the aqueous cleavage of the Si-N bond of Si(OH)3-NHSiH3 (a cluster model of silicon nitride) by HF with H3O⁺, 3 further explicit waters, etchant at 1 mol/L, its parts already together, associative path; LC-ωPBE-D3(BJ)/SMD//B3LYP-D4 (remark: this method missed its lab check; the change with temperature is unreliable; ωB97M-V's Si-N barriers are far below those from measured etch rates); log10 of the reaction rate per bond in 1/s from the Eyring equation at 80 °C with the preassociated etchant complex at 1 M 6.5
Ge-H oxidation of GeF3-H by CH3COOOH(aq), multistep oxidation in 1 M etchant with 3 extra explicit solvent waters; PBE0-D3(BJ)/SMD//B3LYP-D4 (remark: this method missed its lab check; the change with temperature is unreliable; ωB97M-V's barriers for Ge and SiGe are far above those from measured etch rates); common logarithm of the transition-state theory (TST) rate per bond per second in 1 molar etchant at 80 °C -2.3
cleavage of the Si–O bond by aqueous HF2⁻ in the Si(OH)2F-OSiH3 cluster model of SiO2, extra explicit waters: 3, etchant: 1 M, mechanism: associative; DLPNO-CCSD(T)/CBS//B3LYP-D4 plus ωB97M-V/SMD solvation (remark: this method missed its lab check; the change with temperature is unreliable); common logarithm of the transition-state theory (TST) rate per bond per second in 1 molar etchant at 80 °C 5.1
Si-Cl cleavage reaction between the OH⁻ anion and halogen-etched silicon in aqueous media (cluster model: SiH2(SiH3)-Cl), explicit solvation by 3 extra waters, 1 molar etchant, direct channel, not via an adduct; PBE0-D3(BJ)/SMD//B3LYP-D4 (remark: this method missed its lab check; the change with temperature is unreliable; rough, as its top isn't a saddle); common logarithm of the transition-state theory (TST) rate per bond per second in 1 molar etchant at 80 °C 7.0